Computed values

Compound; Symmetry; Case; Theory; Specific surface energy [J/m^2]
La₃Pb; Pm-3m; (100) surface; DFT (PBE); 0.76